ZrSeS in P2_1/m by diffusion Monte Carlo on cohesion (with LDA's fixed nodes, against r2SCAN+rVV10) → correction by diffusion Monte Carlo to the cohesive energy -0.12 eV per atom